First-principles data

According to r²SCAN-D4//ωB97X-D3(BJ), the gas-phase reaction SiCl3(CH2CH2CH3) + Si(NH2)3 → SiCl2(CH2CH2CH3) + SiCl(NH2)3 (second reactant: a molecular model of a K centre, which is a threefold Si with an unpaired electron; surface modeled: silicon nitride) (remark: not checked against measurements) has an activation enthalpy at 298 K (from separated reactants, doublet path) of 25.1 kJ/mol.
According to PW6B95-D3(BJ)//ωB97X-D3(BJ), the gas-phase silylation HfI4 + SiH4 → Hf(SiH3)I3 + HI (remark: not checked against measurements; the saddle lies below the separated products) has an activation enthalpy at 298 K (from separated reactants, singlet path) of 187.7 kJ/mol.
At the ωB97M(2)//PBE0-D3(BJ) level, the gas-phase reaction Al(nBu)Cl2 → AlHCl2 + C4H8 (C4H8: 1-butene) (remark: the same calculation in ωB97M-V missed its lab check) shows an activation enthalpy at 298 K (one step) of 141.5 kJ/mol.
According to ωB97M-V, the gas-phase reaction BH2(vinyl) → BH3 + C2H2 (remark: not checked against measurements; the saddle lies below the separated products) has an activation enthalpy at 298 K (one step) of 170.1 kJ/mol, a Gibbs energy of activation at 298 K and 1 bar (one step) of 171 kJ/mol, a Gibbs energy of activation at 500 K and 1 bar (one step) of 172 kJ/mol, a Gibbs energy of activation at 700 K and 1 bar (one step) of 173 kJ/mol and an activation entropy at 298 K and 1 bar (one step) of -5 J/(mol K).